Pt12PdAu2 intermetallic (C2/m)
functional: PBE
remark: doubtful
density of states within about 0.4 eV of the Fermi energy: 1.349 states/eV per atom